First-principles data

Crystal & Symmetry & System & Theory & ΔE vs. the undeformed cell [meV/atom] & Average in-plane stress (σ$_{xx}$ + σ$_{yy}$)/2 (tensile > 0) [GPa] \\
\hline
silver monoxide & P4$_2$/mmc & biaxial ε$_∥$ = +0.8%, (001) plane & PET-OMAD-S (machine-learned potential) & 0.467 & 0.671 \\